Computed values

crystal	space group	system	theory	remark	E_f [eV]
BeHgZn2Te4	I-4	neutral Li interstitial (Li_i), relative to the pure elements, supercell of 32 atoms	PBEsol	-	0.10
ordered In0.125Ga0.25Al0.625N	Pmm2	neutral Al vacancy (V_Al) (site 4 of 4), relative to the pure elements, supercell of 32 atoms	PBEsol+D3(BJ)	doubtful: it includes the strain energy of another functional's geometry	7.65
Sr4GeSeI2	P2/m	neutral I vacancy (V_I) (site 2 of 2), relative to the pure elements, supercell of 32 atoms	TM	doubtful: it includes the strain energy of another functional's geometry	3.92
ordered Mg0.5Zn0.5O	Cmmm	neutral O vacancy (V_O) (site 3 of 4), relative to the pure elements, supercell of 24 atoms	PBEsol+D3(BJ)	-	5.34
MnPdCu4	F-43m	neutral Cu vacancy (V_Cu), relative to the pure elements, supercell of 24 atoms	LDA	doubtful: it includes the strain energy of another functional's geometry	1.15
Hf4CuSi	P4/mcc	neutral Si vacancy, 24-atom cell, from the pure elements	r2SCAN	-	3.54
Mo12PtGe3	Pmmm	neutral Mo vacancy (V_Mo) (site 3 of 5), relative to the pure elements, supercell of 32 atoms	r²SCAN+rVV10+SOC	doubtful: it includes the strain energy of another functional's geometry	2.81
Hf3Ti7Ga3Sb3	P-62m	neutral Sb-on-Hf antisite, 32-atom cell, from the pure elements	HSE06	doubtful: it includes the strain energy of another functional's geometry	2.71
TiRu3O8	P2/m	neutral Ru vacancy (site 1 of 2), 48-atom cell, from the pure elements	mBEEF	doubtful: it includes the strain energy of another functional's geometry	3.38
AuInTe2	-	neutral Te-on-In antisite in a sheet, 32-atom cell, from the pure elements	HSE06	-	2.67
CsRb2Au3As2	R-3m	neutral Cs vacancy, 32-atom cell, from the pure elements	LAK	doubtful: it includes the strain energy of another functional's geometry	2.01
Ca2Pd3AuGa4	P-4m2	neutral Pd vacancy (V_Pd) (4-fold site), relative to the pure elements, supercell of 30 atoms	r²SCAN+SOC	doubtful: it includes the strain energy of another functional's geometry	1.37
Zn6S5Se	Pm	neutral Zn vacancy (site 2 of 6), 24-atom cell, from the pure elements	r²SCAN+SOC	doubtful: it includes the strain energy of another functional's geometry	4.21
ZrTa3Al2C2	P3m1	neutral Zr vacancy (V_Zr), relative to the pure elements, supercell of 32 atoms	PET-MAD-S 1.6 (machine-learned potential)	-	3.92
Sn5Se4	P2_1/c	neutral Se vacancy (V_Se) (site 1 of 2), Sn-rich limit, 36-atom supercell	rVV10	doubtful: it includes the strain energy of another functional's geometry	0.35
NbSi2	P3112	neutral N interstitial, 27-atom cell, Si-rich	r2SCAN	-	1.54